| Formula | Case | Method | Remark | Result |
|---|---|---|---|---|
| clean W(110) | reaction MoCl5 → MoCl4* + Cl* at a full inhibitor layer of 1-hexene (bound by BuCHCH2 → C6H11* + ½ H2; 3.4 per nm²), less one molecule per cell,, 1.48 nm² slab cell, gas phase at 10 Pa | transition-state theory on rev-vdW-DF2//r²SCAN+rVV10 | not checked against measurements; an unconfirmed saddle; the inhibitors move aside, over an unknown barrier; the product can fall back, so it assumes a further step that takes 1 s; with estimated vibrations | log10 of the net turnover frequency in s⁻¹ at 250 °C, neglecting competing reactions 0.8; log10 of the net turnover frequency in s⁻¹ at 400 °C, neglecting competing reactions 0.8; log10 of the net turnover frequency in s⁻¹ at 550 °C, neglecting competing reactions 0.2 |
| a-TiO₂ (4.1 OH/nm²) | reaction MoO2(acac)2 → MoO2(acac)* + acac* (MoO2(acac)2 = bis(acetylacetonato)dioxomolybdenum), 1.46 nm² slab cell, gas phase at 10 Pa | transition-state theory on r²SCAN+rVV10 | this method missed its lab check on sticking probabilities; a higher saddle may lie on the way; a lower, reacted state exists; an unconfirmed saddle; an upper limit; crowded by its periodic images; one patch of a glass that a learned potential made; the product can fall back, so it assumes a further step that takes 1 s | log10 of the net turnover frequency in s⁻¹ at 150 °C, neglecting competing reactions 2.7; log10 of the net turnover frequency in s⁻¹ at 250 °C, neglecting competing reactions 1.6; log10 of the net turnover frequency in s⁻¹ at 350 °C, neglecting competing reactions -1.3; log10 of the net turnover frequency in s⁻¹ at 450 °C, neglecting competing reactions -3.6 |
| bare TiN(100) | reaction Zr(NMe2)4 → C8H23N4Zr* + H* (by C-H scission, on the surface's metal atoms; Zr(NMe2)4 = tetrakis(dimethylamido)zirconium) at a full inhibitor layer of bis(dimethylamino)dimethylsilane (bound by SiMe2(NMe2)2 → SiC4H12N* + C2H6N*; 1.1 per nm²), less one molecule per cell,, 1.78 nm² cell, gas at 10 Pa | transition-state theory on r²SCAN+rVV10 | not checked against measurements; assumes that the H is carried off; its electronic state is in doubt; with estimated vibrations | log10 of the net turnover frequency in s⁻¹ at 150 °C, neglecting competing reactions -2.6; log10 of the net turnover frequency in s⁻¹ at 250 °C, neglecting competing reactions 0.4; log10 of the net turnover frequency in s⁻¹ at 350 °C, neglecting competing reactions 2.4 |
| amorphous SiO2 with 4.1 OH per nm² | reaction O-[C4H12NSi]* + Ru(dmpd)2 → O-Ru(dmpd)* + [C4H12NSi]dmpd (Ru(dmpd)2 = bis(2,4-dimethylpentadienyl)ruthenium) at a full inhibitor layer of bis(dimethylamino)dimethylsilane (bound by SiMe2(NMe2)2 + H* → SiC4H12N* + C2H7N; 2.1 per nm²), less one molecule per cell,, 1.45 nm² cell, gas at 10 Pa | transition-state theory on optB88-vdW//r²SCAN+rVV10 | not checked against measurements; from a constrained structure, not a true saddle; one patch of a glass that a learned potential made; the final products' energy is unknown; the reference layer relaxed to a lower form; the slab has a lower form; with estimated vibrations | log10 of the net turnover frequency in s⁻¹ at 150 °C, neglecting competing reactions -43.7; log10 of the net turnover frequency in s⁻¹ at 250 °C, neglecting competing reactions -35.6; log10 of the net turnover frequency in s⁻¹ at 350 °C, neglecting competing reactions -30.1 |
| amorphous Ta2O5 with 4.7 OH per nm² | reaction O-[C3H9Si]* + HfCl4 → O-HfCl3* + [C3H9Si]Cl at a full inhibitor layer of (dimethylamino)trimethylsilane (bound by SiMe3(NMe2) + H* → SiC3H9* + C2H7N; 3.9 per nm²), less one molecule per cell,, 1.27 nm² cell, gas at 10 Pa | transition-state theory on HSE06-D3(BJ)//r²SCAN+rVV10 | not checked against measurements; one patch of a glass that a learned potential made; the slab has a lower form; with estimated vibrations | log10 of the net turnover frequency in s⁻¹ at 150 °C, neglecting competing reactions -14.2; log10 of the net turnover frequency in s⁻¹ at 250 °C, neglecting competing reactions -11.6; log10 of the net turnover frequency in s⁻¹ at 350 °C, neglecting competing reactions -9.8 |
| bare Ru(0001) | reaction Ru(cymene)(chd) → C16H21Ru* + H* (by C-H scission; Ru(cymene)(chd) = (1,3-cyclohexadiene)(p-cymene)ruthenium) at a full inhibitor layer of bis(dimethylamino)dimethylsilane (bound by SiMe2(NMe2)2 → SiC6H17N2* + ½ H2; 1.9 per nm²), 1.57 nm² cell, gas at 10 Pa | transition-state theory on r²SCAN+rVV10 | not checked against measurements; an unconfirmed saddle; assumes that the H is carried off; the inhibitors move aside, over an unknown barrier; with estimated vibrations | log10 of the net turnover frequency in s⁻¹ at 150 °C, neglecting competing reactions -15.4; log10 of the net turnover frequency in s⁻¹ at 250 °C, neglecting competing reactions -13.0; log10 of the net turnover frequency in s⁻¹ at 350 °C, neglecting competing reactions -11.4 |
| bare Mo(110) | reaction Hf(NMe2)4 → Hf(NMe2)3* + NMe2* (Hf(NMe2)4 = tetrakis(dimethylamido)hafnium), 1.12 nm² cell, gas at 10 Pa | transition-state theory on r²SCAN+rVV10 | this method missed its lab check on sticking probabilities; a higher saddle may lie on the way; the product can fall back, so it assumes a further step that takes 1 s; with estimated vibrations | log10 of the net turnover frequency in s⁻¹ at 150 °C, neglecting competing reactions 2.8; log10 of the net turnover frequency in s⁻¹ at 250 °C, neglecting competing reactions 2.3; log10 of the net turnover frequency in s⁻¹ at 350 °C, neglecting competing reactions 2.0; log10 of the net turnover frequency in s⁻¹ at 450 °C, neglecting competing reactions 1.7 |
| a-Al₂O₃ (7.2 OH/nm²) | reaction O-H* + MoO2Br2 → O-MoO2Br* + HBr at a full inhibitor layer of bis(dimethylamino)dimethylsilane (bound by SiMe2(NMe2)2 + H* → SiC4H12N* + C2H7N; 1.8 per nm²), 1.11 nm² slab cell, gas phase at 10 Pa | transition-state theory on HSE06-D3(BJ)//r²SCAN+rVV10 | not checked against measurements; an unconfirmed saddle; one patch of a glass that a learned potential made; the slab has a lower form; with estimated vibrations | log10 of the net turnover frequency in s⁻¹ at 250 °C, neglecting competing reactions 3.5; log10 of the net turnover frequency in s⁻¹ at 400 °C, neglecting competing reactions 3.3; log10 of the net turnover frequency in s⁻¹ at 550 °C, neglecting competing reactions 2.6 |